First-principles data

V3RuCo2Si3 in Imm2, no. 44, biaxially strained by -2.4% in the (001) plane
functional: CHGNet 0.3.0 (machine-learned potential)
E_strain: 10.52 meV/atom
mean in-plane stress (negative in compression): -4.528 GPa

NbTiSe3Te in P3m1, no. 156, biaxially strained by -1.5% in the (0001) plane
functional: r2SCAN+rVV10
E_strain: 6.216 meV/atom
mean in-plane stress (negative in compression): -2.704 GPa

InHF2 in P4/mmm, no. 123, (001) plane strained biaxially by +3%, remaining dimensions unchanged
functional: PBE
E_strain: 19.01 meV/atom
mean in-plane stress (negative in compression): 5.691 GPa

Sc2InAlN4 in I-4m2, no. 119, biaxially strained by +0.8% in the (100) plane
functional: PET-MAD-S 1.6 (machine-learned potential)
E_strain: 1.759 meV/atom
mean in-plane stress (negative in compression): 3.180 GPa

CdZnO2 in P3m1, no. 156, biaxially strained by +1.5% in the (0001) plane
functional: PET-OMat-S+D3(BJ) (machine-learned potential)
E_strain: 2.656 meV/atom
mean in-plane stress (negative in compression): 1.952 GPa

β-GaAlO3 in C2/m, +2.4% biaxial strain in the (010) plane
functional: MACE-MPA-0+D3(BJ) (machine-learned potential)
E_strain: 12.78 meV/atom
mean in-plane stress (negative in compression): 8.104 GPa

Li4BaMgSi2 in Pmm2, no. 25, biaxially strained by -3.6% in the (100) plane
functional: r2SCAN
E_strain: 14.24 meV/atom
mean in-plane stress (negative in compression): -2.936 GPa

MgSnGe2Sb4 in Cm, -1.5% uniaxial strain along [010]
functional: r2SCAN
remark: doubtful
E_strain: 1.890 meV/atom

SnSi3CGe3 in Cm, no. 8, +2% [100] uniaxial strain, lateral dimensions fixed
functional: PET-OMAD-S+D3(BJ) (machine-learned potential)
E_strain: 3.755 meV/atom
tension-positive uniaxial stress: 3.125 GPa

GeSiO4 in Cmmm, no. 65, biaxially strained by +2% in the (100) plane
functional: rigid-ion Morse (force field)
E_strain: 11.88 meV/atom
mean in-plane stress (negative in compression): 10.40 GPa

LaLuAl2O6 in I-42m, no. 121, biaxially strained by -1.5% in the (001) plane
functional: PET-OMat-S (machine-learned potential)
E_strain: 4.780 meV/atom
mean in-plane stress (negative in compression): -4.967 GPa

Ru3Ir in Imm2, no. 44, biaxially strained by -0.8% in the (100) plane
functional: CHGNet 0.3.0 (machine-learned potential)
E_strain: 1.632 meV/atom
mean in-plane stress (negative in compression): -2.376 GPa

Fe6CoPt in P4/mmm, no. 123, biaxially strained by +1% in the (001) plane
functional: EAM (force field)
E_strain: 1.596 meV/atom
mean in-plane stress (negative in compression): 2.205 GPa

Ta3CN2 in Amm2, +1% biaxial strain in the (010) plane
functional: PBE
E_strain: 4.289 meV/atom
mean in-plane stress (negative in compression): 5.789 GPa

HfSSe in P21/m, no. 11, uniaxial strain ∥ [001]: -1.6%
functional: LDA
E_strain: 2.619 meV/atom
tension-positive uniaxial stress: -2.095 GPa

Sn2GeSiO8 in P2/m, -3% biaxial strain in the (001) plane
functional: MACE-MPA-0 (machine-learned potential)
E_strain: 19.21 meV/atom
mean in-plane stress (negative in compression): -9.628 GPa

α-ThSi2-type LaSi2 in I41/amd, +2.25% shear strain between [110] and [001]
functional: MACE-MPA-0 (machine-learned potential)
E_strain: 1.694 meV/atom
shear stress τ: 1.133 GPa

rock-salt PbTe, uniaxial strain ∥ [001]: -2.4%
functional: GFN1-xTB (tight binding)
E_strain: 18.92 meV/atom
tension-positive uniaxial stress: -8.751 GPa

Ge3Si in Cm, no. 8, biaxially strained by +3% in the (001) plane
functional: GFN1-xTB (tight binding)
E_strain: 15.81 meV/atom
mean in-plane stress (negative in compression): 3.386 GPa

Ti3VC2N2 in Cm, -2.4% biaxial strain in the (001) plane
functional: PET-MAD-S 1.6 (machine-learned potential)
E_strain: 20.39 meV/atom
mean in-plane stress (negative in compression): -14.65 GPa

GeSi4 in R-3m, no. 166, uniaxial strain ∥ [1-100]: +0.75%
functional: PBE
E_strain: 0.565 meV/atom
tension-positive uniaxial stress: 1.185 GPa

Sr4Bi3 in I-43d, +3.6% shear strain between [110] and [001]
functional: PBE
E_strain: 1.399 meV/atom
shear stress τ: 0.360 GPa

KNaFeF4 in I4mm, no. 107, uniaxial strain ∥ [001]: -1%
functional: SevenNet-l3i5+D3(BJ) (machine-learned potential)
E_strain: 0.352 meV/atom
tension-positive uniaxial stress: -0.751 GPa

Au4In7Bi in Amm2, no. 38, (100) plane strained biaxially by +2.4%, remaining dimensions unchanged
functional: PET-OMat-S (machine-learned potential)
E_strain: 8.858 meV/atom
mean in-plane stress (negative in compression): 2.172 GPa

YSc2Ga2N5 in Imm2, +1.6% uniaxial strain along [001], other dimensions held
functional: PET-OMAD-S+D3(BJ) (machine-learned potential)
E_strain: 3.350 meV/atom
tension-positive uniaxial stress: 5.923 GPa

Nb2CO2, nanosheet, both in-plane lattice constants changed by -2%
functional: MACE-MPA-0 (machine-learned potential)
E_strain: 13.75 meV/atom
average in-plane stress (tensile positive): -6.656 N/m

InGaO3 in R-3, no. 148, uniaxial strain ∥ [11-20]: -4.5%
functional: PBE
E_strain: 14.71 meV/atom
tension-positive uniaxial stress: -8.493 GPa

Cd5Zn3SSe7 in R3m, no. 160, biaxially strained by -2.4% in the (0001) plane
functional: Stillinger-Weber (force field)
E_strain: 12.12 meV/atom
mean in-plane stress (negative in compression): -3.223 GPa

In3GaSe3S in P3m1, no. 156, biaxially strained by -1.2% in the (0001) plane
functional: PBE+D3(BJ)
E_strain: 2.427 meV/atom
mean in-plane stress (negative in compression): -1.073 GPa

Cd4Zn4STe7 in Cm, -2% biaxial strain in the (100) plane
functional: PBE
E_strain: 4.767 meV/atom
mean in-plane stress (negative in compression): -1.236 GPa

TlGaTe2 in I4/mcm, -4.5% uniaxial strain along [001]
functional: PBE
E_strain: 11.00 meV/atom
tension-positive uniaxial stress: -2.416 GPa

WS2 in P63/mmc, no. 194, uniaxial strain ∥ [11-20]: +3%
functional: r2SCAN
remark: doubtful: it includes the strain energy of another functional's geometry
E_strain: 3.929 meV/atom